Simulation summary

formula, symmetry, system, functional, remark, result
In₄Se₃S, No. 8, "two-dimensional crystal, 1 layer", r²SCAN+D3(BJ), doubtful, CBM depth below vacuum 4.20 eV
IrPt2PdSi4, Pm, "neutral Pd vacancy, under +2% of biaxial strain in the (001) plane (on the ordered crystal's own axes), 32-atom cell", GGA-PBE, -, density of states within about 0.4 eV of the Fermi energy 0.258 states/eV per atom
PdNiGeSi (100), No. 31, 6.7 Å film, GGA-PBE, -, work function Φ 4.51 eV
IrPtSi₂ (100), No. 31, 7.1 Å film, GGA-PBEsol, -, γ_surf 2.19 J m⁻²
zirconium silicon sulfide, No. 129, "neutral S interstitial, under -2.4% of biaxial strain in the (001) plane, 24-atom cell, from the pure elements", PET-MAD-S 1.6 (machine-learned potential), -, defect formation enthalpy ΔHf 4.82 eV
B1 strontium sulphide (001), -, 8.9 Å film, GGA-PBE, doubtful: it includes the strain energy of another functional's geometry, γ_surf 0.35 J m⁻²
gadolinium(III) oxide, No. 206, "neutral Li interstitial defect, 40-atom cell", GGA-PBE, -, total magnetization of the cell 111 μB; largest local magnetic moment (spin contribution) 6.770 μB
rock-salt rubidium hydride (110), -, 8.4 Å film, GGA-PBEsol, -, CBM depth below vacuum 0.87 eV
Ti₄NbN₅ (100), No. 87, 6.8 Å film, r²SCAN, -, calculated energy gap 0.00 eV
VCoSi, Pnma, "(100) surface, 8.8 Å film", RPBE, -, work function Φ 4.56 eV
ZrSnTi₂Se₈, -, two-dimensional crystal, r²SCAN, doubtful, work function Φ 5.85 eV
In₂Ga₃As₅, No. 8, "neutral As vacancy (site 2 of 5), 40-atom cell, from the pure elements", MACE-MPA-0 (machine-learned potential), -, defect formation enthalpy ΔHf 1.60 eV